Calculated properties

r2SCAN+rVV10 predicts that a Ge(100)-(2×1) slab with one H per dimer atom, after 4.7 HCl molecules per nm² are adsorbed (surface area of 1.28 nm² per cell) (remark: a rebuilt layer, which a real surface needn't reach; this method missed its lab check on level shifts) has a surface-modification-induced change in vacuum level relative to the electrostatic potential at the slab center of 1.02 eV.
rev-vdW-DF2//r2SCAN+rVV10 predicts that hydroxylated α-Al2O3(1-102), with 4.1 terminal OH and 4.1 bridging OH per nm², after adsorbing 6.6 HF per nm² (surface area of 1.22 nm² per cell) (remark: a rebuilt layer, which a real surface needn't reach; the starting surface has a lower form) has a surface-modification-induced change in vacuum level relative to the electrostatic potential at the slab center of 0.17 eV.
HSE06//r2SCAN+rVV10 gives the otherwise bare (10-10) surface of β-Si3N4 with 6.0 H adatoms per nm² (surface area of 1.32 nm² per cell) (remark: a rebuilt layer, which a real surface needn't reach) a surface-modification-induced change in vacuum level relative to the electrostatic potential at the slab center of -1.11 eV.